α-LiAlO2 (space group R-3m)
functional: r2SCAN
mass per unit volume: 3.43 g/cm³
energy above the convex hull of competing phases: -86 meV per atom
cohesive energy (E_coh): 5.68 eV per atom
experiment: density = 3.41 g/cm³ (α)

HgCr2O7 (space group C2)
functional: r²SCAN+rVV10
mass per unit volume: 4.38 g/cm³
energy above the convex hull of competing phases: 34 meV per atom
cohesive energy (E_coh): 4.28 eV per atom

Nb3Ru (space group P4/mmm)
functional: r2SCAN
mass per unit volume: 9.44 g/cm³
energy above the convex hull of competing phases: -23 meV per atom
cohesive energy (E_coh): 6.65 eV per atom
N(E_F): 0.47 per eV per atom

Mg3Pt3Bi2Sb (space group P3m1)
functional: r2SCAN
mass per unit volume: 10.07 g/cm³
energy above the convex hull of competing phases: 8 meV per atom
cohesive energy (E_coh): 3.91 eV per atom
N(E_F): 0.37 per eV per atom

KVTeO6 (space group P21/m)
functional: r²SCAN+U
mass per unit volume: 3.69 g/cm³
energy above the convex hull of competing phases: 78 meV per atom

ScPO4 (space group Cmcm), no spin
functional: r2SCAN
mass per unit volume: 3.29 g/cm³
cohesive energy (E_coh): 6.23 eV per atom
experiment: ScPO4 (tetragonal, I41/amd): density = 3.7 g/cm³

SrAgAs (space group P63/mmc)
functional: r²SCAN+rVV10
mass per unit volume: 6.12 g/cm³
energy above the convex hull of competing phases: -58 meV per atom
cohesive energy (E_coh): 3.65 eV per atom

Cr3Si-type Nb3Al
functional: PBE
mass per unit volume: 7.24 g/cm³
energy above the convex hull of competing phases: 37 meV per atom
cohesive energy (E_coh): 6.28 eV per atom
N(E_F): 1.75 per eV per atom
experiment: density = 7.2 g/cm³

Li2HfN2 (space group P-3m1)
functional: r2SCAN
mass per unit volume: 7.41 g/cm³
energy above the convex hull of competing phases: -111 meV per atom
cohesive energy (E_coh): 5.18 eV per atom

Tb2SnI2 (space group R-3m)
functional: vdW-DF3-opt2
mass per unit volume: 6.70 g/cm³
energy above the convex hull of competing phases: -19 meV per atom
N(E_F): 0.24 per eV per atom

BaLaAl6 (space group P4/nmm)
functional: r2SCAN
mass per unit volume: 3.80 g/cm³
energy above the convex hull of competing phases: 43 meV per atom
cohesive energy (E_coh): 3.78 eV per atom
N(E_F): 0.30 per eV per atom

B2 YAu (space group Pm-3m)
functional: PBE
mass per unit volume: 10.13 g/cm³
energy above the convex hull of competing phases: 29 meV per atom
cohesive energy (E_coh): 4.49 eV per atom
N(E_F): 0.56 per eV per atom

TlCu2ICl2 (space group P21/m)
functional: r²SCAN+rVV10
mass per unit volume: 5.98 g/cm³
energy above the convex hull of competing phases: -10 meV per atom
cohesive energy (E_coh): 3.14 eV per atom

BaIn2GeTe6 (space group C2/m)
functional: r²SCAN+rVV10
mass per unit volume: 5.32 g/cm³
cohesive energy (E_coh): 3.30 eV per atom

NiOsIr2 (space group I4/mmm)
functional: r2SCAN
mass per unit volume: 19.75 g/cm³
energy above the convex hull of competing phases: 62 meV per atom
cohesive energy (E_coh): 6.71 eV per atom
N(E_F): 0.92 per eV per atom

ferroelastic Pb3(PO4)2
functional: vdW-DF3-opt2
mass per unit volume: 7.43 g/cm³
energy above the convex hull of competing phases: -13 meV per atom
experiment: density = 7.45 g/cm³

LaPdGe (space group Imm2)
functional: r2SCAN
mass per unit volume: 7.95 g/cm³
energy above the convex hull of competing phases: 16 meV per atom
cohesive energy (E_coh): 4.97 eV per atom
N(E_F): 0.35 per eV per atom

CuAlTe2 (space group Pna21)
functional: r2SCAN
mass per unit volume: 5.24 g/cm³
energy above the convex hull of competing phases: 8 meV per atom
cohesive energy (E_coh): 3.42 eV per atom
experiment: CuAlTe2 (chalcopyrite, I-42d): density = 5.5 g/cm³

LiBiS2 (space group I41/amd)
functional: r²SCAN+rVV10
mass per unit volume: 5.46 g/cm³
energy above the convex hull of competing phases: 13 meV per atom
cohesive energy (E_coh): 3.42 eV per atom

MgPt6Cd (space group Fm-3m)
functional: PBE
mass per unit volume: 16.91 g/cm³
energy above the convex hull of competing phases: 17 meV per atom
cohesive energy (E_coh): 4.81 eV per atom
N(E_F): 1.10 per eV per atom

BeInGaTe4 (space group I-4)
functional: r²SCAN+rVV10
mass per unit volume: 5.57 g/cm³
energy above the convex hull of competing phases: 11 meV per atom
cohesive energy (E_coh): 3.21 eV per atom

delafossite CuRhO2 (space group R-3m)
functional: r2SCAN
mass per unit volume: 7.04 g/cm³
energy above the convex hull of competing phases: -50 meV per atom
cohesive energy (E_coh): 4.56 eV per atom

LaNiSn (space group Pnma)
functional: r2SCAN
mass per unit volume: 7.81 g/cm³
energy above the convex hull of competing phases: 3 meV per atom
cohesive energy (E_coh): 4.60 eV per atom
N(E_F): 0.68 per eV per atom

RbGeI3 (space group Cc)
functional: r²SCAN+rVV10
mass per unit volume: 4.37 g/cm³
cohesive energy (E_coh): 2.72 eV per atom